Relaxed structures from a DFT study of Cu on In's site at the perfect screw dislocation in InP (F-43m)

They can include metastable forms and reference structures, such as a clean host or a free molecule. Learned potentials proposed many of the starting structures, and made any amorphous part.

The defect in the dipole's cell (CuIn287P288, charge -1, net moment 1 μB), relaxed in r2SCAN:
576
Lattice="22.1075 -20.4519 2.0873 21.4886 20.4519 -2.0897 0 0 16.707" pbc="T T T"
In 31.317 10.641 -1.009
P 14.388 9.731 -0.801
P 28.896 9.837 -0.772
In 14.389 7.175 -0.702
P 26.493 6.423 -0.567
P 21.646 9.803 -0.567
In 16.8 10.59 -0.646
In 24.056 10.674 -0.601
P 16.799 13.144 -0.629
In 26.459 14.105 -0.632
P 19.251 6.375 -0.534
In 21.659 7.246 -0.504
P 24.048 13.233 -0.541
In 19.202 14.02 -0.525
In 19.287 3.823 -0.362
In 26.523 3.865 -0.386
P 19.183 16.572 -0.368
P 24.119 2.995 -0.305
In 21.579 17.458 -0.334
In 17.109 0.408 -0.028
In 24.221 0.448 0.01
In 42.385 0.413 0.013
P 21.493 20.004 -0.027
P 14.776 -0.532 0.058
P 29.07 -0.396 0.103
In 6.021 0.496 0.109
In 31.451 0.512 0.175
P 26.752 -3.796 0.414
In 14.701 -3.075 0.421
P 5.918 3.035 0.419
In 29.172 -2.943 0.533
In 37.422 3.731 0.458
P 12.348 -4.048 0.744
P 35.038 2.797 0.659
In 8.326 3.85 0.682
P 31.619 -7.236 0.846
In 12.284 -6.568 0.826
P 8.328 6.417 0.786
In 32.547 7.219 0.937
P 10.744 9.784 1.016
P 32.546 9.784 1.04
In 10.745 7.22 1.133
P 9.835 -7.251 1.19
In 34.037 -6.439 1.17
P 34.035 -3.883 1.171
In 13.161 10.615 1.247
P 30.123 6.45 1.291
In 27.692 10.693 1.343
P 13.234 2.892 1.387
In 30.132 3.904 1.429
P 15.614 6.344 1.425
P 27.695 13.259 1.42
In 15.572 14.004 1.44
P 11.155 -0.614 1.528
In 18.026 7.205 1.537
In 25.284 7.275 1.523
P 18.016 9.762 1.461
P 25.277 9.834 1.477
In 20.425 10.631 1.522
P 4.943 -3.786 1.643
In 36.441 -3.056 1.566
In 7.341 -2.878 1.567
In 15.631 3.785 1.594
P 22.875 6.401 1.593
P 20.414 13.187 1.565
In 22.82 14.06 1.566
P 27.742 2.998 1.696
P 22.789 16.613 1.737
P 20.502 2.963 1.759
In 22.905 3.844 1.765
P 36.301 -0.534 1.967
In 13.464 0.384 2.013
P 18.212 -0.467 2.128
P 25.431 -0.409 2.13
In 20.609 0.418 2.089
In 38.707 0.353 2.071
In 2.381 0.452 2.083
P 7.24 -0.356 2.174
In 27.84 0.45 2.164
P 20.808 -17.492 2.409
In 23.205 -16.604 2.416
P 23.116 -3.834 2.405
In 18.286 -3.018 2.396
P 15.885 -3.897 2.534
In 25.526 -2.953 2.471
P 38.646 2.896 2.514
In 4.718 3.878 2.525
P 23.178 -14.049 2.57
In 18.327 -13.268 2.613
In 25.585 -13.18 2.648
In 20.733 -9.827 2.62
P 20.729 -7.267 2.565
In 23.137 -6.389 2.575
P 15.921 -14.15 2.721
P 18.326 -10.705 2.675
P 25.582 -10.621 2.675
P 27.988 -7.19 2.719
In 15.892 -6.454 2.673
P 30.387 -3.786 2.694
In 11.038 -3.022 2.704
P 32.658 -0.216 2.661
In 27.989 -9.744 2.813
P 9.556 3.126 2.842
In 33.755 3.761 2.847
In 13.482 -9.867 2.895
P 13.487 -7.309 2.929
In 30.41 -6.344 2.893
P 33.769 6.332 2.966
In 32.735 -2.79 3.084
In 9.488 0.59 3.092
In 31.328 10.659 3.168
P 35.266 -7.282 3.281
In 8.625 -6.336 3.324
P 11.984 6.353 3.273
P 31.373 2.962 3.43
In 11.991 3.781 3.398
In 28.912 7.27 3.414
P 14.376 9.778 3.374
P 28.908 9.835 3.407
P 8.664 -3.76 3.518
In 14.391 7.214 3.478
In 16.795 10.616 3.531
P 16.78 13.171 3.549
In 26.458 14.093 3.537
P 19.245 6.355 3.643
P 26.498 6.426 3.604
P 21.646 9.79 3.61
In 24.055 10.662 3.577
P 24.049 13.22 3.633
P 37.659 -3.901 3.658
Cu 30.938 0.795 3.715
P 16.858 2.92 3.731
In 21.654 7.232 3.672
In 19.189 14.032 3.655
In 3.7 -2.953 3.777
In 40.056 -3.029 3.812
In 19.269 3.798 3.818
In 26.527 3.868 3.767
P 19.156 16.586 3.811
In 21.557 17.465 3.847
P 24.124 2.993 3.868
In 34.878 0.41 4.038
P 39.987 -0.484 4.107
P 3.536 -0.418 4.162
P 21.831 -0.446 4.185
P 29.135 -0.378 4.248
In 16.904 0.382 4.152
In 24.219 0.446 4.186
In 42.372 0.409 4.164
In 5.908 0.456 4.25
P 21.458 20.011 4.157
P 14.464 -0.488 4.26
P 24.426 -17.453 4.485
In 19.558 -16.664 4.522
P 19.501 -3.878 4.491
In 21.902 -2.994 4.473
P 26.751 -3.795 4.602
In 14.635 -3.035 4.596
P 5.946 3.019 4.598
In 37.378 3.732 4.648
P 19.545 -14.103 4.686
P 26.805 -14.018 4.742
In 21.952 -13.221 4.664
P 21.95 -10.661 4.711
P 17.113 -7.31 4.745
P 24.356 -7.227 4.682
In 19.518 -6.433 4.651
In 29.164 -2.903 4.727
In 14.702 -13.303 4.846
In 17.112 -9.869 4.778
In 24.36 -9.785 4.751
In 26.767 -6.348 4.782
In 29.212 -13.157 4.927
P 14.708 -10.743 4.937
P 29.214 -10.601 4.918
P 12.194 -3.781 4.893
P 34.962 2.884 4.874
In 8.328 3.97 4.903
P 31.626 -7.212 5.024
In 12.229 -6.377 4.995
P 8.319 6.504 4.975
In 31.634 -9.771 5.146
In 32.538 7.192 5.112
P 33.989 -3.764 5.235
P 10.748 9.815 5.189
P 32.541 9.764 5.211
In 34.026 -6.323 5.289
In 10.756 7.25 5.304
P 9.831 -7.223 5.372
In 13.149 10.691 5.413
P 30.129 6.368 5.459
In 27.683 10.69 5.512
P 13.219 2.829 5.597
In 30.152 3.779 5.589
P 15.61 6.32 5.589
P 18.017 9.757 5.627
P 27.678 13.247 5.599
In 15.546 14.05 5.612
In 36.399 -2.985 5.702
In 7.366 -2.925 5.716
In 18.022 7.197 5.71
In 25.284 7.263 5.698
P 25.274 9.823 5.654
In 20.427 10.629 5.695
P 20.42 13.187 5.731
In 22.828 14.063 5.736
P 4.954 -3.804 5.811
In 15.62 3.754 5.78
P 22.875 6.397 5.768
P 20.505 2.96 5.931
P 27.725 3.001 5.862
In 22.909 3.841 5.937
P 22.804 16.619 5.897
P 36.334 -0.454 6.032
In 9.466 0.553 6.045
P 18.207 -0.481 6.222
In 20.595 0.412 6.222
In 38.727 0.376 6.192
In 27.826 0.458 6.247
P 7.126 -0.417 6.3
P 25.415 -0.412 6.303
In 2.362 0.45 6.294
In 13.363 0.346 6.446
P 20.797 -17.497 6.579
In 23.195 -16.612 6.585
P 23.112 -3.838 6.591
In 18.27 -3.027 6.552
In 25.518 -2.953 6.65
P 23.18 -14.055 6.742
P 20.726 -7.27 6.75
P 15.873 -3.913 6.665
P 38.651 2.91 6.679
In 4.711 3.874 6.674
In 18.314 -13.27 6.792
In 25.587 -13.177 6.824
P 25.585 -10.62 6.849
In 20.729 -9.83 6.801
In 15.886 -6.47 6.83
In 23.135 -6.393 6.755
P 15.907 -14.147 6.911
P 18.321 -10.706 6.859
P 27.997 -7.196 6.895
P 30.436 -3.766 6.877
In 13.474 -9.878 7.03
In 27.998 -9.753 6.985
P 13.473 -7.316 7.023
P 32.934 -0.374 7.013
P 9.547 2.99 6.97
In 30.412 -6.32 7.069
In 11.044 -3.13 7.135
In 33.7 3.759 7.087
P 33.758 6.339 7.161
In 32.844 -2.862 7.345
In 31.32 10.634 7.342
P 35.225 -7.187 7.445
P 11.97 6.35 7.438
In 8.605 -6.358 7.514
In 11.944 3.783 7.546
P 14.381 9.76 7.504
P 11.157 -0.613 7.618
In 14.387 7.198 7.631
In 28.905 7.267 7.554
P 28.898 9.827 7.568
P 8.614 -3.798 7.731
P 31.317 2.98 7.706
In 16.792 10.615 7.692
P 16.784 13.173 7.694
In 26.462 14.1 7.719
P 37.61 -3.848 7.819
P 19.257 6.372 7.818
P 26.499 6.413 7.779
P 21.651 9.799 7.786
In 24.062 10.67 7.752
P 24.051 13.229 7.811
In 19.193 14.032 7.816
In 3.717 -2.943 7.942
P 16.895 2.932 7.912
In 21.666 7.241 7.85
In 40.022 -3.01 7.988
P 24.119 2.993 8.046
In 19.294 3.819 7.993
In 26.531 3.853 7.957
P 19.17 16.587 7.958
In 21.571 17.462 8.006
In 35.044 0.32 8.205
P 39.919 -0.465 8.292
P 3.623 -0.404 8.334
In 17.115 0.404 8.326
In 24.173 0.445 8.343
In 42.319 0.411 8.343
P 21.475 20.009 8.291
P 14.781 -0.534 8.411
P 21.776 -0.44 8.36
P 28.942 -0.403 8.405
In 6.022 0.494 8.46
In 21.88 -2.989 8.645
P 24.416 -17.453 8.66
In 19.557 -16.654 8.691
P 19.475 -3.869 8.665
In 31.32 0.515 8.687
In 21.956 -13.221 8.835
In 19.503 -6.426 8.827
P 26.75 -3.807 8.779
In 14.701 -3.076 8.773
P 5.918 3.033 8.77
In 37.39 3.75 8.812
P 19.551 -14.097 8.857
P 26.805 -14.02 8.918
P 21.955 -10.663 8.885
In 24.363 -9.788 8.927
P 17.095 -7.297 8.924
P 24.358 -7.232 8.859
In 29.163 -2.915 8.88
In 14.684 -13.275 9.026
In 17.099 -9.859 8.955
In 26.769 -6.358 8.954
P 35.007 2.84 9.032
In 8.326 3.848 9.034
In 29.206 -13.143 9.136
P 14.684 -10.705 9.113
P 29.213 -10.589 9.108
P 12.349 -4.05 9.097
P 8.329 6.414 9.137
P 31.629 -7.205 9.206
In 12.284 -6.57 9.178
In 31.637 -9.77 9.33
In 32.553 7.229 9.296
P 10.747 9.779 9.363
P 32.55 9.794 9.398
P 9.836 -7.256 9.543
In 34.021 -6.315 9.529
In 10.745 7.216 9.483
P 33.979 -3.732 9.579
P 30.114 6.508 9.65
In 13.171 10.598 9.571
P 13.236 2.891 9.736
In 27.699 10.684 9.691
In 30.13 3.974 9.755
P 15.614 6.347 9.757
P 18.012 9.767 9.796
P 25.283 9.829 9.83
P 27.697 13.252 9.771
In 15.576 14.006 9.784
In 36.415 -3.017 9.938
In 7.342 -2.882 9.918
P 11.158 -0.615 9.881
In 15.632 3.787 9.939
P 22.884 6.399 9.948
In 18.025 7.209 9.881
In 25.295 7.268 9.874
In 20.423 10.634 9.868
P 20.41 13.192 9.904
In 22.818 14.061 9.912
P 4.945 -3.791 9.993
P 20.51 2.964 10.117
P 27.75 3.014 10.051
In 22.916 3.842 10.123
P 22.786 16.616 10.077
P 36.283 -0.475 10.318
In 13.468 0.383 10.366
In 38.701 0.391 10.416
In 2.369 0.45 10.421
In 27.72 0.452 10.441
P 18.217 -0.465 10.487
P 7.24 -0.36 10.525
P 25.343 -0.419 10.478
In 20.614 0.42 10.454
P 20.793 -17.493 10.751
In 23.194 -16.608 10.763
P 23.101 -3.84 10.758
In 18.285 -3.016 10.75
In 25.506 -2.958 10.817
P 23.176 -14.052 10.919
P 20.725 -7.269 10.918
In 23.132 -6.393 10.926
P 15.886 -3.894 10.888
P 38.654 2.928 10.855
In 4.713 3.872 10.874
In 18.324 -13.264 10.963
In 25.583 -13.18 10.999
P 18.325 -10.702 11.027
P 25.586 -10.619 11.027
In 20.732 -9.828 10.971
In 15.893 -6.451 11.026
P 15.917 -14.134 11.074
P 28.003 -7.181 11.077
P 30.456 -3.75 11.066
In 11.04 -3.023 11.056
In 13.485 -9.861 11.248
In 27.995 -9.738 11.168
P 9.554 3.12 11.194
In 33.795 3.786 11.207
P 13.489 -7.304 11.282
In 30.425 -6.321 11.254
P 33.784 6.355 11.332
In 9.487 0.585 11.445
In 31.332 10.667 11.525
P 35.281 -7.302 11.586
In 31.27 0.616 11.559
P 11.983 6.344 11.622
In 8.627 -6.338 11.676
In 11.989 3.774 11.749
P 14.383 9.753 11.705
In 32.852 -2.99 11.783
P 31.365 3.154 11.824
In 14.395 7.194 11.819
In 28.912 7.29 11.786
P 28.909 9.851 11.77
P 8.664 -3.762 11.871
In 16.796 10.603 11.875
In 24.054 10.662 11.926
P 16.791 13.159 11.886
In 26.457 14.09 11.888
P 37.686 -3.894 11.99
P 19.243 6.36 11.991
P 26.504 6.433 11.967
In 21.653 7.235 12.022
P 21.642 9.794 11.958
P 24.046 13.222 11.982
In 19.197 14.031 12.001
In 3.699 -2.955 12.124
P 16.858 2.925 12.082
In 26.543 3.874 12.123
In 40.081 -3.017 12.155
P 24.138 3 12.233
In 19.269 3.802 12.17
P 19.173 16.586 12.154
In 21.572 17.468 12.195
P 40.018 -0.468 12.431
P 3.529 -0.419 12.502
P 29.048 -0.343 12.526
In 16.908 0.387 12.508
In 42.402 0.418 12.499
P 21.473 20.015 12.502
P 14.467 -0.485 12.614
P 21.841 -0.438 12.557
In 35.279 0.39 12.553
In 5.903 0.451 12.596
In 24.23 0.456 12.572
P 24.421 -17.456 12.831
P 19.501 -3.871 12.847
In 21.901 -2.987 12.828
In 19.568 -16.651 12.868
P 26.747 -3.786 12.948
In 14.638 -3.032 12.95
P 5.94 3.013 12.948
P 19.552 -14.092 13.035
In 21.958 -13.214 13.015
P 24.358 -7.221 13.033
In 19.521 -6.426 13.005
In 29.152 -2.877 13.032
P 32.976 -0.611 13.045
In 37.439 3.775 13.003
P 26.799 -14.025 13.093
P 21.954 -10.655 13.062
In 17.12 -9.858 13.131
In 24.364 -9.781 13.102
P 17.117 -7.301 13.099
In 26.769 -6.343 13.13
In 14.713 -13.281 13.2
P 12.196 -3.778 13.248
P 35.045 2.893 13.213
In 29.207 -13.172 13.279
P 14.715 -10.725 13.292
P 29.206 -10.618 13.271
In 12.231 -6.373 13.349
In 8.323 3.958 13.255
P 8.312 6.49 13.328
P 31.634 -7.252 13.38
In 31.628 -9.808 13.5
In 32.549 7.211 13.468
P 10.748 9.782 13.544
P 32.548 9.779 13.57
P 9.833 -7.216 13.727
In 34.089 -6.569 13.695
P 34.166 -4.054 13.719
In 10.751 7.223 13.658
P 30.136 6.413 13.846
In 13.175 10.576 13.789
P 15.605 6.32 13.945
In 27.68 10.696 13.874
P 13.216 2.828 13.951
In 30.159 3.841 13.985
P 18.013 9.755 13.979
P 25.271 9.829 14.009
In 20.424 10.629 14.046
P 27.675 13.253 13.955
In 15.583 13.98 13.98
In 36.509 -3.076 14.107
In 7.362 -2.926 14.069
In 15.617 3.755 14.132
P 22.871 6.403 14.123
In 18.018 7.195 14.061
In 25.28 7.269 14.055
P 20.419 13.188 14.084
In 22.827 14.064 14.089
P 4.95 -3.806 14.162
P 27.748 3.032 14.24
P 20.505 2.965 14.286
In 22.909 3.848 14.293
P 22.804 16.621 14.254
In 9.46 0.548 14.399
P 36.599 -0.54 14.492
P 18.213 -0.474 14.582
In 20.603 0.418 14.591
In 38.923 0.395 14.592
In 2.374 0.451 14.643
In 27.905 0.499 14.624
P 7.118 -0.418 14.651
P 25.486 -0.39 14.678
In 13.36 0.346 14.799
P 20.808 -17.49 14.925
In 23.204 -16.608 14.936
P 23.12 -3.824 14.943
In 18.274 -3.021 14.909
P 15.876 -3.907 15.02
In 25.525 -2.938 14.999
P 38.698 2.92 15.031
In 4.711 3.871 15.028
P 23.182 -14.052 15.095
In 18.338 -13.249 15.145
P 20.734 -7.258 15.103
In 23.143 -6.381 15.107
In 25.587 -13.179 15.177
P 18.333 -10.689 15.213
P 25.58 -10.623 15.202
In 20.741 -9.817 15.153
P 27.984 -7.21 15.244
In 15.891 -6.463 15.185
P 30.405 -3.802 15.204
P 15.932 -14.115 15.265
In 27.992 -9.767 15.338
P 33.061 -0.68 15.288
P 9.542 2.985 15.325
In 13.48 -9.867 15.385
P 13.478 -7.308 15.379
In 30.401 -6.362 15.412
In 33.793 3.772 15.415
In 11.042 -3.129 15.489
P 33.775 6.342 15.51
In 32.868 -3.199 15.698
P 35.286 -7.331 15.843
P 11.967 6.342 15.799
In 8.603 -6.354 15.868
In 11.94 3.776 15.903
In 28.899 7.281 15.932
P 11.153 -0.613 15.972
P 8.612 -3.794 16.085
P 31.403 2.978 16.064
P 37.687 -3.924 16.21
In 3.718 -2.942 16.297
P 16.889 2.936 16.267
In 40.074 -3.028 16.355
In 35.232 0.299 16.51
P 40.012 -0.487 16.696
P 3.622 -0.402 16.691
P 21.811 -0.432 16.719
P 24.417 -17.452 17.014
In 19.598 -16.637 17.049
P 19.485 -3.862 17.019
In 21.89 -2.981 17.003
P 19.564 -14.084 17.213
In 21.968 -13.211 17.191
P 21.959 -10.654 17.24
P 24.36 -7.224 17.211
In 19.51 -6.42 17.181
P 26.801 -14.024 17.272
In 17.106 -9.853 17.311
In 24.367 -9.781 17.282
P 17.1 -7.291 17.278
In 26.771 -6.352 17.305
In 14.702 -13.266 17.382
In 29.203 -13.153 17.49
P 14.69 -10.699 17.469
P 29.205 -10.602 17.461
In 31.631 -9.797 17.679
